First-principles data

At the rev-vdW-DF2 level, Co(iPr-amd)2 adsorbed on Si-terminated CoSi2(111) precovered with 2.0 N(CH3)2 per nm² (1.49 nm² cell, iPr-amd: N,N'-diisopropylacetamidinate) (remark: this method missed its lab check on clean surfaces) shows an adsorption energy, with more negative values meaning stronger binding of -1.37 eV.
At the HSE06-D3//r2SCAN+rVV10 level, SiH2(NEt2)2 adsorbed on fluorinated bixbyite Y2O3(111), with 3.1 bridging F per nm² (coverage 0.52 per nm², intact) (remark: not checked against measurements) shows an Ead (negative values indicate attraction to the surface) of -2.34 eV.
At the rev-vdW-DF2 level, HCHO(ads) on Ru(0001) at a preadsorbed p-cymene coverage of 0.6 nm⁻² (1.59 nm² cell, cymene: p-cymene) (remark: this method missed its lab check on clean surfaces) shows an adsorption energy, with more negative values meaning stronger binding of -1.46 eV.
At the r2SCAN+rVV10//rev-vdW-DF2 level, MoF6(ads) on NH-precovered Mo(321) with a NH areal density of 10.8 × 10^14 cm⁻² (cell cross-section 1.11 nm^2) (remark: the same calculation in rev-vdW-DF2 missed its lab check on clean surfaces) shows an adsorption energy, with more negative values meaning stronger binding of -3.22 eV.